DFT results

α-cristobalite SiO2(101) terminated by 4.9 non-geminal single silanol groups per nm², reaction O-H* + Hf(OEt)4 → O-Hf(OEt)3* + EtOH (first ligand exchange), 1.63 nm² cell by r2SCAN+rVV10 (remark: not checked against measurements) => adsorption energy before reaction, E(adsorbed) − E(separated) -1.75 eV, energy change on going from the separated reactants to the separated products -1.26 eV, overall reaction energy at the best site found, separated reactants to separated products -1.34 eV, reaction energy from separated reactants to adsorbed products, before desorption -2.26 eV, energy cost of desorbing the gaseous product from the surface 1.00 eV
Si(100)-(2×1) fully terminated by H–Si–Si–OH dimers, all oriented the same way along the row, reaction O-H* + AlMe3 → O-AlMe2* + CH4 (first ligand exchange), 1.18 nm² cell by RPBE//r2SCAN+rVV10 (remark: not checked against measurements) => E(pre-reaction complex) − E(surface) − E(gas-phase reactant) -0.16 eV, final-state energy with the by-product desorbed, referenced to the isolated reactants -1.72 eV, reaction energy ΔE at the best site sampled, with reactants and products at infinite separation -1.90 eV, reaction energy from isolated reactants to adsorbed products (before desorption) -1.57 eV, ΔE for desorption of the volatile product -0.15 eV
β-Si3N4(0001) terminated with 6.0 NH2 and 6.0 NH groups per nm², reaction N-H* + HfCp(NMe2)3 → N-Hf(NMe2)3* + CpH (first ligand exchange), 1.50 nm² cell by rev-vdW-DF2//r2SCAN+rVV10 (remark: not checked against measurements) => adsorption energy before reaction, E(adsorbed) − E(separated) -0.65 eV, energy change on going from the separated reactants to the separated products 0.39 eV, overall reaction energy at the best site found, separated reactants to separated products 0.29 eV, reaction energy from separated reactants to adsorbed products, before desorption 0.06 eV, energy cost of desorbing the gaseous product from the surface 0.34 eV
otherwise H-covered Si(001) with a (2×1) reconstruction, reaction SiHCl3(g) → SiHCl2* + Cl* (dissociative adsorption; SiHCl2 goes to the Ge atom and Cl to the Si atom) at the two atoms of one dimer (bare Si and bare Ge), 2.36 nm² cell by ωB97M-V//r2SCAN+rVV10 (remark: not checked against measurements) => adsorption energy before reaction, E(adsorbed) − E(separated) -0.52 eV, reaction energy from separated reactants to product -2.35 eV
bare a-InGaZnO4, etch step CF4(g) → CF3 (on 1 O) + F (on 1 Ga and 1 Zn) (CF4 breaking its C-F bond), 1.16 nm² cell by RPBE//r2SCAN+rVV10 (remark: not checked against measurements; one patch of a glass that a learned potential made) => E_ads = E(surface + reactant) − E(surface) − E(reactant) 0.25 eV, product energy relative to the separated reactants -0.82 eV
otherwise Cl-covered Ge(001) with a (2×1) reconstruction, reaction AsH3(g) → AsH2* + H* (dissociative adsorption) at the two atoms of one dimer (bare Ge and bare Ge), 2.56 nm² cell by RPBE//r2SCAN+rVV10 (remark: not checked against measurements) => adsorption energy before reaction, E(adsorbed) − E(separated) -0.55 eV, reaction energy from separated reactants to product -1.06 eV